Calculated properties

## Ga$_{4}$NP$_{2}$Sb (space group No. 25), Va$_{\mathrm{Sb}}^{0}$, 32-atom supercell, referenced to the pure elements
WC results
remark: doubtful: it includes the strain energy of another functional's geometry
defect formation enthalpy ΔH$_{f}$: -0.32 eV

## Pb$_{4}$SSe$_{2}$Te (space group No. 2), Te$_{\mathrm{S}}^{0}$, 32-atom supercell, referenced to the pure elements
r²SCAN results
defect formation enthalpy ΔH$_{f}$: 0.38 eV

## yttrium platinum borocarbide (YPt$_{2}$B$_{2}$C) (space group No. 139), C$_{\mathrm{i}}^{0}$, 30-atom supercell, referenced to the pure elements
r²SCAN results
defect formation enthalpy ΔH$_{f}$: 2.79 eV

## Sr$_{5}$Cu$_{2}$O$_{8}$ (space group No. 139), Va$_{\mathrm{Sr}}^{0}$ (site 1 of 2), 45-atom supercell, referenced to the pure elements
r²SCAN results
defect formation enthalpy ΔH$_{f}$: 6.86 eV

## BaMg$_{4}$Pd (space group No. 51), Mg$_{\mathrm{Pd}}^{0}$, 24-atom supercell, referenced to the pure elements
r²SCAN results
defect formation enthalpy ΔH$_{f}$: 2.20 eV

## BaPtIn3 (space group P4/nmm), neutral Pt vacancy, 30-atom cell, from the pure elements
PET-OMat-S (machine-learned potential) results
defect formation enthalpy ΔH$_{f}$: 1.59 eV

## Fr$_{2}$NaTlCl$_{6}$ (space group No. 225), Tl$_{\mathrm{Na}}^{0}$, 40-atom supercell, referenced to the pure elements
r2SCAN+D3(BJ) results
defect formation enthalpy ΔH$_{f}$: 2.17 eV

## Ti$_{3}$TaGe$_{2}$Si$_{6}$ (space group No. 21), Va$_{\mathrm{Ge}}^{0}$, 24-atom supercell, referenced to the pure elements
r²SCAN results
defect formation enthalpy ΔH$_{f}$: 1.97 eV